CaHg3F8 (Pm-3m) | PET-MAD-S 1.6 (machine-learned potential) | transverse speed of sound in a polycrystal 1.799 km/s | elastic Debye temperature 250.5 K
HfZrPtSe6 (P3m1, #156), +1% biaxial strain in the (0001) plane | rVV10 | density of states within about 0.2 eV of the Fermi level 0.106 states/eV per atom | energy relative to the unstrained cell 2.082 meV/atom | mean in-plane stress, positive in tension 1.318 GPa
ordered Cd0.5Mg0.5S0.5Te0.5 (Pmm2, #25) | HSE06 hybrid DFT | volume 28.9 Å³ per atom
CaInCrF6 (P312, #149) | SevenNet-l3i5 (machine-learned potential) | bulk modulus 30 GPa